At the HSE06 level, an unsaturated bond on a Ga atom bonded to three N atoms, close to the interface of SiO2 on the polar faces of GaN (0.7 Å into the GaN from interface 1, the Ga face, (0001), of GaN against SiO2, total charge 0, reaction: among the atoms of Ga• + HF, a step that breaks N-Ga, Ga-F and O-H and forms Ga-H, Ga-F and Ga-O) (remark: one path at one site in one model; a more direct path may be much lower; more than one step, with one saddle converged; not checked against measurements) shows an energy of the transition state relative to the neutral dangling bond alone and HF in the gas of 0.80 eV. At the harmonic transition-state theory on r2SCAN+rVV10//rev-vdW-DF2 level, the reaction MoCp2(NH)* → MoCp2* + NH* on Mo/N-terminated β-Mo2N(001) (remark: the same calculation in rev-vdW-DF2 missed its lab check on barriers; the barrier may be far too high, as the path may not begin at the reactant's lowest pose) shows a log10 of the backward rate constant in s⁻¹ (300 °C, per site at unit coverages) of 2.8. According to r2SCAN ΔSCF on r2SCAN+rVV10 geometries, a surface Ru atom (bonded to 9 Ru, and to N of the adsorbate; 1.2 Å below the adsorbate-free surface's top heavy atom; one of 2 alike) beside intact adsorbed 1,3-dimethylimidazol-2-ylidene on Ru(0001) slab with an ordered (2×2) overlayer of O adatoms in threefold hcp positions (¼ monolayer) (θ = 0.99 nm⁻²) (remark: its lab check passed, but had no case like this; a bond of the surface opens) has a core-level Ru 3d5/2 binding energy (from the Fermi level, calibrated to one measured line) of 279.96 eV, a core-level Ru 3d5/2 binding-energy shift (relative to the substrate's own line) of -0.03 eV, an initial-state part of the Ru 3d5/2 shift (relative to the substrate's own line) of -0.06 eV and a final-state (screening) part of the Ru 3d5/2 shift (relative to the substrate's own line) of 0.03 eV. According to r2SCAN+rVV10, an O atom (in C9H17HfN2O3; bonded to 2 O) of the adsorbed product of the step O-Hf(C5H5)(NMe2)2* + O3 → O-Hf(NMe2)2(C5H5O3)* (earlier: HfCp(NMe2)3 binds at O-H and loses NMe2 as HNMe2) on α-cristobalite SiO2(101) with 4.9 single silanols per nm² (coverage 0.61 per nm²) (remark: the product may have lower forms) has a shortest bond length O-O of 1.44 Å, a longest bond length O-O of 1.45 Å and a height above the adsorbate-free surface's top heavy atom of 3.0 Å. At the r2SCAN-D4//ωB97X-D3(BJ) level, the reaction MnBr(CO)5(g) + e⁻ → MnBr(CO)4⁺(g) + CO(g) + 2e⁻ (remark: not checked against measurements) shows a thermochemical threshold energy at 0 K of 10.52 eV. At the optB88-vdW//rev-vdW-DF2 level, acac* + O* → CH3C(O)CHC(CH2)O* + OH* on the Co(0001) surface (acac: acetylacetonate) (remark: not checked against measurements) shows a reaction energy (each species adsorbed separately) of 0.29 eV. According to CCSD(T)//ωB97X-D3(BJ), the F⁻ + CrF3⁺ ion-pair channel of gas-phase CrF4 under electron impact (remark: not checked against measurements; some of this molecule's thresholds have a large triples correction) has a thermochemical threshold energy at 0 K of 11.93 eV. At the r2SCAN+rVV10 level, the reaction Hf(MeCp)2Me(OMe) → Hf(MeCp)2(OMe)* + Me* (Hf(MeCp)2Me(OMe) = methoxo(methyl)bis(methylcyclopentadienyl)hafnium) at a full inhibitor layer of butanethiol (bound by BuSH → C4H9S* + ½ H2; 6.1 per nm²), less one molecule per cell, on bare Cu(111) (1.48 nm² cell) (remark: not checked against measurements; a product has no bond to the surface, and might desorb; a surface atom is drawn up, over an unknown barrier) shows a reaction energy (from the separated reactants to the adsorbed products) of 1.33 eV.